Computed values

Crystal  Case  Functional  Remark  Result
amorphous HfO$_2$ with 6.7×10¹⁴ OH/cm²  inhibitor layer of iodoethane (bound by EtI → C2H5* + I*), supercell area of 1.19 nm²  optB88-vdW//r2SCAN+rVV10  r2SCAN+rVV10 missed its lab check on layers' densities and losses; one patch of a glass that a learned potential made  reaction energy per additional molecule on increasing the coverage from 0 to 0.8 nm⁻² -1.29 eV; reaction energy per additional molecule on increasing the coverage from 0.8 to 1.7 nm⁻² -1.14 eV; reaction energy per additional molecule on increasing the coverage from 1.7 to 2.5 nm⁻² -0.13 eV
bare Cu(111) surface  ordered monolayer of the carboxylic acid C12H25NO2 (R-COOH → RCOO* + ½ H2, R = 11-aminoundecyl)  optB88-vdW on rev-vdW-DF2 geometries  not checked against measurements; a small difference, which magnifies errors  reaction energy ΔE$_r$ per molecule inserted into the monolayer (from 3.64 to 4.55 molecules/nm², negative if downhill) -2.5 eV; reaction energy ΔE$_r$ per molecule inserted into the monolayer (from 4.55 to 5.21 molecules/nm², negative if downhill) -1.5 eV